Simulation summary

Q: What does ωB97M-V//ωB97X-D3(BJ) give for gaseous AsH2(NMe2) (name: (dimethylamino)arsine) (remark: the ion is at best metastable)?
A: The As 4p character of the added electron's orbital in the geometry-optimised anion is 58 %, the N 2p character of the added electron's orbital in the geometry-optimised anion is 23 %, the H 1s character of the added electron's orbital in the geometry-optimised anion is 5 %, the N 2s character of the added electron's orbital in the geometry-optimised anion is 4 %, the contribution from outside the free atoms' occupied shells to the extra electron's orbital in the optimised anion is 9 % and the root-mean-square (RMS) radius of the orbital occupied by the extra electron in the geometry-optimized anion is 2.4 angstrom.

Q: What does ωB97M-V//ωB97X-D3(BJ) give for gaseous As(SH)2 (name: bis(sulfanyl)arsenic)?
A: The As 4p character of the added electron's orbital in the geometry-optimised anion is 90 %, the H 1s character of the added electron's orbital in the geometry-optimised anion is 5 % and the root-mean-square (RMS) radius of the orbital occupied by the extra electron in the geometry-optimized anion is 1.8 angstrom.

Task: estimate the ωB97M-V//ωB97X-D3(BJ) result for gaseous AsH2(OH) (name: hydroxyarsine) (remark: more diffuse functions might bind the anion more; the ion is at best metastable).
Answer: As 4p character of the added electron's orbital in the geometry-optimised anion 63 %, O 2p character of the added electron's orbital in the geometry-optimised anion 17 %, contribution from outside the free atoms' occupied shells to the extra electron's orbital in the optimised anion 15 % and root-mean-square (RMS) radius of the orbital occupied by the extra electron in the geometry-optimized anion 2.5 angstrom

Q: What does ωB97M-V//ωB97X-D3(BJ) give for gaseous AsH(SiH3) (name: hydrido(silyl)arsenic)?
A: The As 4p character of the added electron's orbital in the geometry-optimised anion is 90 %, the H 1s character of the added electron's orbital in the geometry-optimised anion is 6 % and the root-mean-square (RMS) radius of the orbital occupied by the extra electron in the geometry-optimized anion is 1.8 angstrom.

Task: estimate the ωB97M-V//ωB97X-D3(BJ) result for gaseous AsH2 (name: arsenic dihydride).
Answer: As 4p character of the added electron's orbital in the geometry-optimised anion 98 % and root-mean-square (RMS) radius of the orbital occupied by the extra electron in the geometry-optimized anion 1.8 angstrom